{"formula": "the reaction acac* + N2H4* → Hacac* + NH2NH* on Ru(10-11)", "case": "Hacac: acetylacetone (enol), acac: acetylacetonate", "xc": "r2SCAN+rVV10//rev-vdW-DF2", "remark": "the same calculation in rev-vdW-DF2 missed its lab check; the barrier may be too low, as DFT didn't follow the whole path", "transition-state energy relative to the separately adsorbed reactants [eV]": 0.92}
{"formula": "reaction Mo((CH3)3CN)2* + O* → Mo(CH3C(CH2)(CH3)N)((CH3)3CN)* + OH* on Mo(111)", "xc": "rev-vdW-DF2", "remark": "this method missed its lab check", "transition-state energy relative to the separately adsorbed reactants [eV]": 0.98}
{"formula": "step in which adsorbed CH2CHCO and adsorbed O react to give adsorbed CHCHCO and adsorbed OH on Rh(111)", "xc": "optB88-vdW//rev-vdW-DF2", "remark": "the same calculation in rev-vdW-DF2 missed its lab check", "transition-state energy relative to the separately adsorbed reactants [eV]": 1.50}
{"formula": "Langmuir–Hinshelwood reaction between Al(CH3CH(CH2)CH3)2* and RhF6* yielding Al(CH3CH(CH2)CH3)2F* and RhF5* on the Al/Rh-terminated RhAl(110) slab", "xc": "optB88-vdW//rev-vdW-DF2", "remark": "the same calculation in rev-vdW-DF2 missed its lab check; a lower minimum lies just before the saddle; further bonds break past the saddle; the top lies below the separated reactants or products", "transition-state energy relative to the separately adsorbed reactants [eV]": -1.29}